Relaxed structures from a DFT study of O2 adsorbed on bare β-Si3N4(10-10)

They can include metastable forms and reference structures, such as a clean host or a free molecule. Learned potentials proposed many of the starting structures, and made any amorphous part.

A slab (H12N48O2Si36), relaxed in r2SCAN+rVV10 with the first 48 atoms held:
98
Lattice="11.5584 0 0 -1.5723 11.451 0 0 0 23" pbc="T T F"
H 10.957 0.417 5
H 8.768 2.325 5
H 6.58 4.234 5
H 4.391 6.143 5
H 2.203 8.051 5
H 0.014 9.96 5
H 4.838 0.961 6.159
H 2.649 2.869 6.159
H 0.461 4.778 6.159
H 9.831 6.686 6.159
H 7.642 8.595 6.159
H 5.454 10.504 6.159
Si 10.872 0.317 6.477
Si 8.683 2.225 6.477
Si 6.495 4.134 6.477
Si 4.306 6.042 6.477
Si 2.118 7.951 6.477
Si -0.071 9.859 6.477
N 5.232 0.477 6.955
N 9.247 0.663 6.975
N 3.044 2.386 6.955
N 7.058 2.571 6.975
N 0.855 4.294 6.955
N 4.87 4.48 6.975
N 10.225 6.203 6.955
N 2.681 6.388 6.975
N 8.037 8.111 6.955
N 0.493 8.297 6.975
N 5.848 10.02 6.955
N 9.863 10.205 6.975
N 0.355 1.511 7.179
N 9.725 3.42 7.179
N 7.536 5.328 7.179
N 5.348 7.237 7.179
N 3.159 9.145 7.179
N 0.971 11.054 7.179
Si 1.998 1.187 7.629
Si -0.191 3.095 7.629
Si 9.18 5.003 7.629
Si 6.991 6.912 7.629
Si 4.803 8.82 7.629
Si 2.614 10.729 7.629
Si 6.138 1.516 7.997
Si 3.95 3.425 7.997
Si 1.761 5.333 7.997
Si -0.427 7.242 7.997
Si 8.943 9.15 7.997
Si 6.754 11.059 7.997
N 7.281 0.626 8.941
N 5.086 2.532 8.941
N 2.874 4.408 8.942
N 0.677 6.309 8.944
N 10.053 8.226 8.941
N 7.897 10.165 8.94
N 4.973 8.952 9.325
N 2.751 10.891 9.326
N 2.075 1.22 9.395
N -0.13 3.135 9.377
N 9.234 5.045 9.378
N 7.038 6.969 9.395
Si 3.88 9.944 10.248
Si 1.145 2.372 10.334
Si 10.51 4.296 10.316
Si 8.304 6.206 10.333
Si 3.333 0.409 10.362
Si 6.064 8.107 10.362
Si 7.279 0.614 10.682
Si 5.087 2.534 10.691
Si 2.886 4.501 10.709
Si 0.782 6.42 10.71
Si 10.153 8.242 10.707
Si 7.909 10.156 10.689
N 2.872 8.798 10.971
N 8.984 0.365 11.108
N 6.803 2.266 11.108
N 4.598 4.183 11.109
N 2.439 6.104 11.139
N 0.245 8.018 11.132
N 9.61 9.894 11.108
Si 10.074 1.577 11.21
Si 7.868 3.5 11.21
Si 5.641 5.442 11.236
Si -0.829 11.086 11.235
N 0.132 1.202 11.302
N 9.498 3.142 11.31
N 7.277 5.05 11.304
N 4.183 1.369 11.395
N 1.891 3.372 11.386
N -0.227 5.25 11.389
N 5.065 6.985 11.379
N 9.186 7.09 11.385
N 6.893 9.086 11.395
N 0.778 10.722 11.379
N 4.721 10.912 11.36
Si 3.401 7.377 11.727
Si 1.391 9.124 11.724
O 2.983 7.773 13.313
O 1.825 8.72 13.306

A slab (H12N48O2Si36), relaxed in r2SCAN+rVV10 with the first 48 atoms held:
98
Lattice="11.5584 0 0 -1.5723 11.451 0 0 0 23" pbc="T T F"
H 10.957 0.417 5
H 8.768 2.325 5
H 6.58 4.234 5
H 4.391 6.143 5
H 2.203 8.051 5
H 0.014 9.96 5
H 4.838 0.961 6.159
H 2.649 2.869 6.159
H 0.461 4.778 6.159
H 9.831 6.686 6.159
H 7.642 8.595 6.159
H 5.454 10.504 6.159
Si 10.872 0.317 6.477
Si 8.683 2.225 6.477
Si 6.495 4.134 6.477
Si 4.306 6.042 6.477
Si 2.118 7.951 6.477
Si -0.071 9.859 6.477
N 5.232 0.477 6.955
N 9.247 0.663 6.975
N 3.044 2.386 6.955
N 7.058 2.571 6.975
N 0.855 4.294 6.955
N 4.87 4.48 6.975
N 10.225 6.203 6.955
N 2.681 6.388 6.975
N 8.037 8.111 6.955
N 0.493 8.297 6.975
N 5.848 10.02 6.955
N 9.863 10.205 6.975
N 0.355 1.511 7.179
N 9.725 3.42 7.179
N 7.536 5.328 7.179
N 5.348 7.237 7.179
N 3.159 9.145 7.179
N 0.971 11.054 7.179
Si 1.998 1.187 7.629
Si -0.191 3.095 7.629
Si 9.18 5.003 7.629
Si 6.991 6.912 7.629
Si 4.803 8.82 7.629
Si 2.614 10.729 7.629
Si 6.138 1.516 7.997
Si 3.95 3.425 7.997
Si 1.761 5.333 7.997
Si -0.427 7.242 7.997
Si 8.943 9.15 7.997
Si 6.754 11.059 7.997
N 7.283 0.629 8.942
N 5.085 2.53 8.941
N 2.873 4.407 8.942
N 0.679 6.311 8.944
N 10.051 8.224 8.941
N 7.897 10.165 8.94
N 4.983 8.959 9.326
N 2.756 10.902 9.327
N 2.061 1.206 9.393
N -0.119 3.143 9.379
N 9.241 5.057 9.379
N 7.026 6.952 9.393
Si 1.148 2.371 10.331
Si 10.517 4.304 10.322
Si 8.303 6.209 10.331
Si 3.888 9.953 10.259
Si 3.331 0.412 10.357
Si 6.068 8.104 10.357
Si 7.268 0.6 10.688
Si 5.088 2.553 10.687
Si 2.905 4.505 10.706
Si 0.769 6.405 10.718
Si 10.154 8.262 10.703
Si 7.928 10.159 10.685
N 2.868 8.793 10.953
N 8.983 0.356 11.112
N 6.794 2.264 11.112
N 4.617 4.203 11.097
N 2.437 6.098 11.142
N 0.238 8.016 11.136
N 9.627 9.915 11.096
Si 10.071 1.572 11.216
Si 7.864 3.495 11.216
Si 5.659 5.46 11.227
Si -0.813 11.105 11.227
N 0.134 1.215 11.311
N 9.493 3.136 11.301
N 7.291 5.053 11.313
N 4.122 1.429 11.398
N 1.964 3.323 11.39
N -0.232 5.246 11.388
N 5.068 6.996 11.38
N 9.125 7.156 11.389
N 6.965 9.032 11.395
N 0.79 10.727 11.382
N 4.72 10.909 11.36
Si 3.399 7.378 11.718
Si 1.393 9.123 11.716
O 2.992 7.78 13.305
O 1.831 8.723 13.299
